Simulation summary

Calculations on single hydrogen atom at an oxygen vacancy site in a-Ga$_2$O$_3$ (per-site values, averaged) with HSE06 + transition-state theory with r2SCAN prefactors (remark: a learned potential made the glass; not checked against measurements) yield a log10 of the lowest-barrier hop's rate per second (charge +1, from H on metal to a hydroxyl, at 100 °C) of -4.4, a log10 of the lowest-barrier hop's rate per second (charge +1, from H on metal to a hydroxyl, at 250 °C) of 0.5 and a log10 of the lowest-barrier hop's rate per second (charge +1, from H on metal to a hydroxyl, at 400 °C) of 3.3. With HSE06 on r2SCAN geometries, we obtain for an In atom (neighbours O at 2.16, 2.18, 2.25, 2.26 and 2.29 Å; nearest metal Ga at 3.03 Å; 1.85 Å from the defect) with the most spin in its sphere at an O vacancy (charge +1; the missing O was bonded to 2 In and 1 Ga; nearest metals In at 1.9 Å, In at 2.0 Å, Ga at 2.8 Å, In at 3.2 Å and In at 4.0 Å) in amorphous In-Ga-Zn oxide (In:Ga:Zn = 4:1:1) (remark: a learned potential made the glass; it may ionize in a larger cell; this form is never the stable one in HSE06) a net s spin on the atom (in its PAW sphere) of 0.089 electrons, a net p spin on the atom (in its PAW sphere) of 0.045 electrons and a net d spin on the atom (in its PAW sphere) of 0.010 electrons. With r2SCAN meta-GGA, we obtain for a Zn atom (bonded to 4 O; 3.30 Å from the defect) at an O vacancy holding two H (charge 0; as two H on metals; the missing O was bonded to 2 In and 2 Zn; nearest metals In at 2.0 Å, Zn at 2.2 Å, In at 2.3 Å, Zn at 2.5 Å and Zn at 3.5 Å) in low-density non-crystalline InGaZnO$_4$ (mass density 5.53 g/cm³) (remark: such values missed their lab check; a learned potential made the glass) a quadrupole coupling C_Q of ⁶⁷Zn of -10.7 MHz and a field-gradient asymmetry η of 0.69. With ωB97M-V//ωB97X-D3(BJ), we obtain for the gas-phase dissociation Hf(EtCp)(NMe2)3 → Hf(NMe2)3 + EtCp (remark: not checked against measurements) a bond dissociation energy at 0 K of 4.45 eV. Calculations on the gas-phase dissociative electron attachment e⁻ + AlMe2(StBu) → AlMe2 + StBu⁻ with ωB97M-V//ωB97X-D3(BJ) (remark: not checked against measurements) yield a thermochemical threshold energy at 0 K of 2.01 eV. Calculations on oxygen vacancy near the a-SiO$_2$/a-InGaZnO$_4$ interface (model 2) (layer: amorphous InGaZnO$_4$, distance from interface 1: 1.2 Å, bonded atoms: 1 In + 2 Zn) with HISS (remark: one site in one model; the glass itself may hold the carrier; the defect moves or rebonds away from this site; a nearby site is lower; not converged with the cell's size; a lower structure may be missing; the same calculation in HSE06 missed its lab check) yield a transition level above valence band of amorphous InGaZnO4 (+2/0) of 3.53 eV. With PBEsol on rescaled r2SCAN geometries, we obtain for carbon hopping between interstitial positions in Nb in Im$\bar{3}$m, No. 229 (remark: the same calculation in r2SCAN missed its lab check on diffusivities) a migration barrier for diffusion in three dimensions (without zero-point energy) of 1.44 eV and a migration barrier for diffusion in three dimensions (with zero-point energy from r2SCAN) of 1.40 eV. With ωB97M-V/SMD//B3LYP-D4 with no outer waters, we obtain for aqueous [Fe(NO3)3(H2O)2] (pentagonal bipyramidal, sextet, ligand bound by 5 O; ligand, in any protonation state: nitrate) a HOMO energy of -11.018 eV, a LUMO energy (may be a diffuse state) of -2.152 eV, a continuum solvation energy of -105.9 kJ/mol and a dipole moment of 13.48 D. Calculations on the reactant complex of the gas-phase oxidative addition Rh(EtCp)(CO) + NH3 → RhH(EtCp)(NH2)(CO) (singlet spin state) with ωB97X-D3(BJ) yield an entropy at 298 K and 1 bar relative to the separated reactants of -145.2 J/(mol K) and a total Hirshfeld charge on the first reactant's atoms of -0.23 e. With optB88-vdW//rev-vdW-DF2, we obtain for cyclo[CH(SiCl3)CHCHCHCH] adsorbed on Co/Si-terminated CoSi2(110) (remark: the same calculation in rev-vdW-DF2 missed its lab check on binding energies) a harmonic free energy of adsorption at 10 Pa (200 °C) of -0.02 eV, a harmonic free energy of adsorption at 10 Pa (300 °C) of 0.30 eV and a harmonic free energy of adsorption at 10 Pa (400 °C) of 0.61 eV. Calculations on a C atom (bonded to 3 H and N; one of 8 alike) of intact adsorbed Hf(NMe2)4 on bare Ir(111) surface (0.98 nm⁻² coverage) with r2SCAN on r2SCAN+rVV10 geometries yield a Bader charge of C (ground state) of 0.33 e, a Bader charge of C (with the core hole, counting its charge) of -0.80 e, an adsorbate's gain of Bader electrons with the core hole (which overstates the charge transfer) of 0.55 and a range of the initial-state C 1s shifts over the like atoms (highest less lowest) of 0.35 eV. With r2SCAN+rVV10//rev-vdW-DF2, we obtain for the reaction ring-C6* → chain-C6* on Ni/Si-terminated NiSi(111) (chain-C6: a chain of bare carbon atoms, ring-C6: a ring of bare carbon atoms) (remark: not checked against measurements; the surface itself rearranges) a reaction energy (each species adsorbed separately) of 0.64 eV. With r2SCAN-D4//ωB97X-D3(BJ), we obtain for the gas-phase dissociative electron attachment e⁻ + WO(OMe) → W(OMe)⁻ + O (remark: not checked against measurements) a thermochemical threshold energy at 0 K of 7.26 eV. Calculations on the gas-phase dissociative ionization e⁻ + ZnH(OtBu) → Zn(OtBu) + H⁺ + 2 e⁻ with B2GP-PLYP-D3(BJ)//ωB97X-D3(BJ) (remark: not checked against measurements) yield a thermochemical threshold energy at 0 K of 16.94 eV. Calculations on the reaction SiHF* → SiF* + H* on Mo(321) with r2SCAN+rVV10//rev-vdW-DF2 (remark: not checked against measurements) yield a reaction energy (each species adsorbed separately) of -0.51 eV. Calculations on the reaction Ge2H6(g) → GeH3* + GeH3* (dissociative adsorption) at two bonded surface atoms (bare Ge and bare Ge) on Ge(110) surface with all other surface sites capped by H (surface cell area 1.36 nm²) with r2SCAN+rVV10 (remark: not checked against measurements; other bonds change too; the product isn't quite the equation's) yield a reaction energy (from the separated reactants to the product) of -0.49 eV. With r2SCAN+rVV10, we obtain for SiCl$_3$ adsorbed on the α-cristobalite SiO$_2$ (101) surface (4.9 single silanols nm⁻²) (adsorbed as the whole molecule, 0.61 per square nanometre) (remark: this method missed its lab check) an adsorption energy (negative if bound) of -0.48 eV. With r2SCAN+rVV10, we obtain for a free-standing rutile (P42/mnm) GeO$_2$(001) slab with 6 cation layers (bare surfaces) (remark: not checked against measurements) a spacing between cation layers 1 and 2 (counted from the surface, mean of both faces) of 0.981 Å, a spacing between cation layers 2 and 3 (counted from the surface, mean of both faces) of 1.792 Å and a spacing between cation layers 3 and 4 (counted from the surface, mean of both faces) of 1.168 Å. With r2SCAN+rVV10, we obtain for the reaction ZnCl2(PEt3)* + PEt3(g) → ZnCl2(PEt3)2* at a top Zn atom (originally bonded to 3 O) on bare wurtzite ZnO(10-10) (1.34 nm² cell) (remark: not checked against measurements; a state may be metastable) a reaction energy of the ligand's uptake of -1.35 eV. With B2GP-PLYP-D3(BJ)//ωB97X-D3(BJ), we obtain for the gas-phase dissociative ionization e⁻ + SiMe2(SiH3) → SiMe2⁺ + SiH3 + 2 e⁻ (remark: not checked against measurements) a thermochemical threshold energy at 0 K of 9.95 eV. Calculations on an In atom (bonded to 6 O; 3.87 Å from the defect) at an O vacancy holding one H (charge -1; as H on metal; the missing O was bonded to 2 In and 1 Ga; nearest metals Ga at 1.5 Å, In at 1.7 Å, In at 2.3 Å, Ga at 3.8 Å and In at 3.9 Å) in amorphous In-Ga-Zn oxide (In:Ga:Zn = 2:1:1) with r2SCAN meta-GGA (remark: such values missed their lab check, which had only other elements; a learned potential made the glass; metals trap two of the electrons, and in HSE06 such forms are almost never as stable as charge +1) yield a quadrupole coupling C_Q of ¹¹⁵In of 137 MHz and a field-gradient asymmetry η of 0.40. Calculations on the reaction C2F3O* → CF3* + CO* at a full inhibitor layer of CF3COOH (bound by CF3COOH → C2OF3* + O* + ½ H2; 3.4 per nm²) on bare W(110) (1.48 nm² cell) with transition-state theory on r2SCAN+rVV10 (remark: this method missed its lab check on layers' densities and losses; the products may lie far above their lowest places) yield a log10 of the reverse rate constant in s⁻¹ (250 °C) of 5.9. Calculations on gaseous IrH2⁺ (triplet, cation of: iridium dihydride) with r2SCAN-D4//ωB97X-D3(BJ) (remark: the singlet is spin-contaminated, so the true gap is probably about twice this) yield an electronic energy of the singlet relative to the triplet of 0.29 eV. Calculations on a free-standing (011) film of 8 cation layers cut from monoclinic (P21/c) Hf0.5Zr0.5O2 (Hf and Zr in alternate planes, with 1 × (O replaced by 2 F) on each face per 38 Å² cell) with r2SCAN+rVV10 (remark: not checked against measurements; the k-mesh can miss a band edge) yield an ionisation energy (face with the higher vacuum level) of 8.24 eV, an ionisation energy (face with the lower vacuum level) of 8.20 eV, an electron affinity (face with the higher vacuum level) of 3.89 eV, an electron affinity (face with the lower vacuum level) of 3.86 eV and a calculated band gap (counting any surface states) of 4.34 eV. With r2SCAN+rVV10//rev-vdW-DF2, we obtain for the reaction Al(N(CH3)2)Cl2* → Al(N(CH3)2)Cl* + Cl* on Al-terminated Al3Ti(110) (remark: the same calculation in rev-vdW-DF2 missed its lab check) an activation barrier from the adsorbed reactant of 0.29 eV and an energy of the transition state relative to the gas-phase reactant of -2.31 eV. Calculations on the reaction N-[C4H8O]* + Hf(OtBu)4 → N-Hf(OtBu)3* + [C4H8O]OtBu* (Hf(OtBu)4 = tetrakis(tert-butoxo)hafnium) at a full inhibitor layer of butanal (bound by butanal → C4H8O*; 0.9 per nm²) on NH$_2$/NH-terminated amorphous Si$_3$N$_4$ (4.3 NH$_2$/nm², 4.3 NH/nm²) (lateral cell area 1.16 nm², under 10 Pa of gas) with transition-state theory on optB88-vdW//r2SCAN+rVV10 (remark: not checked against measurements; a higher saddle may lie on the way; an unconfirmed saddle; crowded by its periodic images; its edge-sharing tetrahedra may be unusually reactive; one patch of a glass that a learned potential made; the slab has a lower form; with estimated vibrations) yield a log10 of the rate constant of the reaction from the adsorbed state in s⁻¹ (250 °C) of -14.2. Calculations on WCl5 adsorbed on a full inhibitor layer of acetylacetone (enol) (bound by Hacac + OH* → C5H7O2* + H2O; 3.6 per nm²) on amorphous Al$_2$O$_3$ with 7.2 OH/nm² (lateral cell area 1.11 nm², under 10 Pa of gas) with transition-state theory on rev-vdW-DF2//r2SCAN+rVV10 (remark: not checked against measurements; one patch of a glass that a learned potential made; the slab has a lower form; with estimated vibrations) yield a log10 of the equilibrium fractional coverage by the intact molecule, ignoring reactions (400 °C) of -8.7. Calculations on an unsupported 6-cation-layer (001) slab cleaved from ferroelectric o-ZrO$_2$ (Pca21) (polar axis c, with 2 × (O added as a peroxide) on each face per 27 Å² cell, faces named by its polarization as cut) with r2SCAN+rVV10 (remark: not checked against measurements; the film left that phase as it relaxed, and what it became depends on the search) yield an excess energy per surface area (mean of both faces, relative to the crystal and free O2 at 0 K) of 1.992 J/m², an energy relative to the bulk monoclinic (P21/c) phase and free O2 at 0 K of 588.0 meV per cation and a vacuum level at the polarization's positive face minus that at its negative face of -0.01 eV. With PBE0-D3(BJ)/SMD//B3LYP-D4 with no outer waters, we obtain for the aqueous conversion of [Zn(C2H4NO2)(OH)(H2O)3] (octahedral, singlet, ligand bound by 1 amine N and 1 carboxyl O) to [Zn(C2H4NO2)(OH)(H2O)2] (trigonal bipyramidal, singlet, ligand bound by 1 amine N and 1 carboxyl O) (balanced by liquid water; ligand, in any protonation state: glycinate) (remark: not checked against measurements) a standard Gibbs energy change at 25 °C of -14.4 kJ/mol. With PBE0-D3(BJ), we obtain for gaseous CH3C(CH2)NCCH2 a shortest C-H distance of 1.080 Å, a longest C-H distance of 1.09 Å, a shortest C-C distance of 1.310 Å, a longest C-C distance of 1.49 Å, a shortest C-N distance of 1.220 Å and a longest C-N distance of 1.41 Å. With r2SCAN+rVV10, we obtain for tetragonal Hf$_{0.5}$Zr$_{0.5}$O$_2$ (P42/nmc) with cation sites 6.25% occupied by Si and O sites 3.12% vacant, uncompensated (fully relaxed Hf$_{15}$Zr$_{15}$Si$_2$O$_{62}$ supercell, one special quasi-random structure) (remark: the tetragonal cell is distorted, and is tetragonal only on average) a mean Bader charge of Si of 2.56 e, a mean Bader charge of Hf of 2.73 e, a mean Bader charge of Zr of 2.62 e and a mean Bader charge of O of -1.38 e. Calculations on the gas-phase reaction Ru(EtCp)Me(CO)2 + NH3 → RuMe(NH2)(CO)2 + EtCpH with ωB97M(2)//PBE0-D3(BJ) (remark: not checked against measurements; the saddle lies below the separated products; the barrier from the reactants' complex may be much higher) yield an activation enthalpy at 298 K (one step, from separated reactants) of 174.4 kJ/mol.